{"formula": "hydroxylated anatase TiO2(001) surface (4.7 terminal OH/nm²)", "case": "surface Ti atom (bonded to 5 O, and to N of the adsorbate; 1.5 Å below the adsorbate-free surface's top heavy atom) beside intact adsorbed SiMe2(NMe2)2, θ = 0.78 nm⁻²", "xc": "r²SCAN+rVV10", "remark": "the real surface's full reconstruction is left out; at best metastable, as a reacted form is lower", "shortest Ti–O bond [Å]": 1.82, "distance from Ti to its farthest bonded O neighbor [Å]": 2.05, "substrate–adsorbate bond distance d(Ti–N) [Å]": 2.39}